diamond cubic Si (Fd-3m), Ge on Si's site next to Zn on Si's site, charge -1, spin 1/2, about Cs symmetry, nucleus: Si with 4 Si at 2.35 to 2.36 Å, 5.95 Å from the atom with the most spin, mean of 2 alike
functional: PBEsol on HSE06 geometries
remark: sensitive to the k-mesh
site spin magnetisation (Voronoi-cell integration): 0.027 electrons

monoclinic HfO2 (P21/c), C on O's site next to a vacancy of O, charge -1, spin 1/2, on the O site with 4 Hf at a mean 2.20 Å and the O site with 3 Hf at a mean 2.08 Å, about C1 symmetry, nucleus: Hf with 5 O at 2.09 to 2.20 Å and 1 C at 2.11 Å, 4.1 Å from the atom with the most spin
functional: DD-PBE0 on HSE06 geometries
site spin magnetisation (Voronoi-cell integration): 0.150 electrons

3C-SiC (F-43m), interstitial H, 3C polytype, charge 0, spin 1/2, about Cs symmetry, nucleus: Si with 4 C at 1.87 to 1.90 Å, 2.71 Å from the atom with the most spin, mean of 3 alike
functional: DD-PBE0 on HSE06 geometries
remark: this charge is never the stable one; the cell is far too small for this state
site spin magnetisation (Voronoi-cell integration): 0.023 electrons

low quartz (SiO2), boron–hydrogen defect pair (B_Si–H_i), charge +1, spin 1/2, about C1 symmetry, nucleus: Si with 4 O at 1.60 to 1.65 Å, 3.39 Å from the atom with the most spin
functional: HSE06
remark: HSE06, which gave the structure, may spread the hole too far
site spin magnetisation (Voronoi-cell integration): -0.001 electrons
integrated s spin density inside the atomic PAW sphere: -0.001 electrons
PAW-sphere p spin population of the atom: -0.003 electrons
d-orbital spin population in the atom's PAW sphere: 0.001 electrons